DFT results

Within r²SCAN+rVV10, the Cu(111)/B-type pentoxide-structured Ta2O5(100) interface is found to have an interfacial spacing d of 2.02 Å.